formula, symmetry, system, functional, remark, result
Al-for-Ti substitution in a monoclinic HfO2(010) stack with TiN(001) electrodes on both sides, -, "electrode termination layer at interface 1, bonded to 5 N and 1 O atoms, sheet density 9.4×10¹³/cm²", LAK, one site in one model, "q_B(Al), the net Bader charge 2.55 e"
Al occupying one Mo lattice site in an a-Al2O3 stack with Mo(110) top and bottom electrodes and excess O at an areal density of 6.2 nm⁻², -, "distance to the outermost electrode plane 1.0 Å, interface 1, neighbours: 6 Mo, 3 O, sheet density 8.9×10¹³ cm⁻²", GGA-PBEsol, one site in one model, "q_B(Al), the net Bader charge 1.87 e"
ZnO, -, aluminum-on-zinc substitution, r²SCAN, -, "net atomic charge of Al from Bader analysis, defect charge state +1 2.57 e"
"fluorinated α-Al2O3(0001), with 15.3 F per nm²", -, "top Al atom (originally bonded to 3 O and 3 F) carrying 1 CF3COO (the surface has 1 F fewer), 1.37 nm² cell", r2SCAN+rVV10, -, Bader atomic charge of Al 2.62 e; total Bader charge of the ligands -0.87 e; outward relaxation of the Al atom 0.02 Å; minimum Al-surface bond length 1.76 Å; residual coordination number of the Al atom to the surface 5
amorphous AlF3, -, "top Al atom (originally bonded to 5 F) carrying 1 PMe3, 1.39 nm² cell", r2SCAN+rVV10, a state may be metastable; one site of one small amorphous model, Bader atomic charge of Al 2.59 e; total Bader charge of the ligands 0.13 e; outward relaxation of the Al atom 0.17 Å; minimum Al-surface bond length 1.81 Å; residual coordination number of the Al atom to the surface 3
Al on Ti's site in a stack of amorphous HfO2 and amorphous SiO2 between TiN(001) electrodes with 1.7 more O per nm², -, "in the electrode's outer plane at interface 1 (with the amorphous HfO2), at a site bonded to 5 N + 1 O, 8.6×10¹³ per cm²", LAK, one site in one model, "q_B(Al), the net Bader charge 2.56 e"
ZrHfO4, "Cmmm, no. 65", aluminum-on-zirconium substitution, r²SCAN, -, "net atomic charge of Al from Bader analysis, defect charge state +1 2.60 e; net atomic charge of Al from Bader analysis, defect charge state -1 2.60 e"
ZnTe, -, aluminum at an interstitial site, r2SCAN+rVV10, this charge state isn't settled, "net atomic charge of Al from Bader analysis, defect charge state +3 2.06 e; net atomic charge of Al from Bader analysis, defect charge state -1 1.20 e"